Computed values

| Crystal | System | Method | Remark | Energy change on moving the solute from a substitutional site in bulk Rh to the segregation site [eV] |
|---|---|---|---|---|
| Cu at the Σ9 (114)[1-10] symmetric tilt grain boundary in fcc Rh | substituting for Rh 0.7 Å from the boundary plane, one solute atom per 1.23 nm² | r2SCAN meta-GGA | this method missed its lab check | -0.19 |